Formula & Case & Functional & Remark & Vibration frequency of the softest of the three carbon modes in a static host [cm-1] & C local vibrational mode (LVM) frequency (middle of three, fixed host) [cm-1] & ω$_{max}$ of the three C vibrational modes in the frozen-host approximation [cm-1] \\
\hline
added carbon atom in amorphous Ru$_{37}$Ta$_{37}$N$_{26}$ & in one cell, at the highest saddle of the easiest endless path, with nearby atoms Ru 1.86, Ru 1.87, Ta 2.10, Ru 2.18 Å away & r2SCAN & a learned potential made the glass; no mode is imaginary here, as the unstable one also moves the host & 248 & 455 & 871 \\
an extra C atom in amorphous W2C & in one cell, at the most stable site, with nearby atoms W 2.07, W 2.14, W 2.14, W 2.15, W 2.20, W 2.21 Å away & r2SCAN & a learned potential made the glass & 546 & 660 & 711 \\